Simulation summary

r2SCAN+D3(BJ)-ATM predicts that CsLiPdF6 (P312) has a calculated smallest direct gap of 2.834 eV.

LC-ωPBE gives Ca2InIO6 (#146) a calculated smallest direct gap of 8.022 eV, a shear modulus (Hill average) of 32.49 GPa, a Young's modulus (Hill average) of 85.63 GPa, an elastic constant C11 of 129.6 GPa, an elastic constant C12 of 58.53 GPa and an elastic constant C13 of 55.45 GPa.

hybrid DFT (HSE06) gives Ga3AlP3Sb (#38) (on the lattice of Ga3AlP3As) a calculated smallest direct gap of 1.053 eV.

hybrid DFT (HSE06) gives ZnAlPSe (#160) a calculated smallest direct gap of 3.067 eV and a hole mass (harmonic mean over directions) of 0.324 m_e.

TPSSh gives Ca2Hf3O8 (#12) (+0.75% shear strain between [100] and [010]) a calculated smallest direct gap of 5.411 eV.

optPBE-vdW gives COTe (#160) a calculated smallest direct gap of 2.949 eV.

DFT-LDA gives WMo3SSe7 (P3m1) a calculated smallest direct gap of 0.900 eV.

DFT (PBEsol) predicts that Na2Pb2S3 (#12) has a calculated smallest direct gap of 1.358 eV.